Simulation summary

- uncovered (0001) face of ruthenium, surface Ru atom (bonded to H and 9 Ru, and to P of the adsorbate; 0.1 Å above the adsorbate-free surface's top heavy atom; one of 3 alike) beside reacted PH3 (split into P (on Ru) and 3 × H (on Ru)), areal coverage of 0.99 per square nanometer: r2SCAN on r2SCAN+rVV10 geometries (remark: other products may be lower) Bader charge of Ru (ground state) 0.03 e, Bader charge of Ru (with the core hole, counting its charge) -0.29 e
- gaseous W(OMe), name: methoxotungsten: ωB97M-V//ωB97X-D3(BJ) (remark: not checked against measurements; a ground state's spin is unsure) vertical ionization energy 7.25 eV, adiabatic ionization energy 7.18 eV, vertical electron affinity 0.54 eV, adiabatic electron affinity 0.74 eV
- [Zn(C2H2N3)(H2O)5]⁺(aq), octahedral, singlet, ligand bound by 1 ring N; ligand, in any protonation state: 1,2,4-triazole: B3LYP-D4/C-PCM with no outer waters O-H bond length of the most positive H 0.971 Å, zero-point energy 449.0 kJ/mol, coordination number of Zn 6
- a-Si3N4 with 4.3 NH2/nm² and 4.3 NH/nm², Hf(NO3)4 adsorbed on a full inhibitor layer of acetylacetone (enol) (bound by Hacac + NH2* → C5H7O2* + NH3; 3.4 per nm²), less one molecule per cell,, cell footprint 1.16 nm²: transition-state theory on HSE06-D3(BJ)//r2SCAN+rVV10 (remark: not checked against measurements; one patch of a glass that a learned potential made; the slab has a lower form; with estimated vibrations) Arrhenius activation energy of molecular desorption (250 °C) 1.38 eV, log10 of the rate constant of molecular desorption in s⁻¹ (150 °C) 4.2, log10 of the rate constant of molecular desorption in s⁻¹ (250 °C) 7.3, log10 of the rate constant of molecular desorption in s⁻¹ (350 °C) 9.4